AgYSSe (R3m)
functional: MACE-MPA-0 (machine-learned potential)
remark: without LO-TO splitting
top optical phonon: 217 cm-1